DFT results

Crystal & Space group & Method & Density of states within about 0.2 eV of the Fermi level [states/eV per atom] & Mean Fermi velocity [10⁵ m/s] \\
\hline
cubic TaW intermetallic & Fd$\bar{3}$m & HSE06 & 0.627 & 7.539 \\